At the DFT (r2SCAN) level, ordered Ba₀.₅Sr₀.₅Y₂O₄ (space group Pmc2₁) shows an electron effective mass of 0.78 m_0.